compound, space group, functional, result
Ge₂K₂O₇Zr, C2/c, r2SCAN, √⟨u_a²⟩ of Ge at 298 K 0.071 Å; r.m.s. amplitude of vibration of germanium parallel to the b axis at 298 K 0.069 Å; rms displacement of Ge along c at 298 K 0.075 Å; √⟨u_a²⟩ of O at 298 K 0.111 Å; r.m.s. amplitude of vibration of oxygen parallel to the b axis at 298 K 0.097 Å; rms displacement of O along c at 298 K 0.108 Å
AlO₄Sb, Cmmm, r2SCAN, √⟨u_a²⟩ of Al at 298 K 0.058 Å; r.m.s. amplitude of vibration of aluminum parallel to the b axis at 298 K 0.059 Å; rms displacement of Al along c at 298 K 0.055 Å; √⟨u_a²⟩ of Sb at 298 K 0.046 Å; r.m.s. amplitude of vibration of antimony parallel to the b axis at 298 K 0.055 Å; rms displacement of Sb along c at 298 K 0.041 Å